DD-PBE0 on HSE06 geometries gives a Zn–Fe defect pair (Zn$_\text{Ga}$–Fe$_\text{Ga}$) in β-gallium sesquioxide (charge +2, spin 3, on the Ga site with 4 O at a mean 1.84 Å and the Ga site with 6 O at a mean 2.00 Å, about C1 symmetry) (remark: the ground state is unsure) a total net spin on iron atoms of 3.63 electrons, a total net spin on gallium atoms of -0.01 electrons, a total net spin on oxygen atoms of 2.38 electrons and a total net spin on zinc atoms of 0.01 electrons.
harmonic transition-state theory on optB88-vdW//rev-vdW-DF2 gives the reaction MoCp2Cl2* → Mo(cyclo[CCHCHCHCH])CpCl2* + H* on Mo(110) precovered with 6.8 Cl per nm² (1.75 nm² cell) (remark: the same calculation in rev-vdW-DF2 missed its lab check on clean surfaces' barriers; an adsorbed state may be short-lived; may be too fast, as any rise to the separated fragments isn't counted) a log10 of the forward rate constant in s⁻¹ at 200 °C of 4.8, a log10 of the forward rate constant in s⁻¹ at 300 °C of 6.1 and a log10 of the forward rate constant in s⁻¹ at 400 °C of 7.0.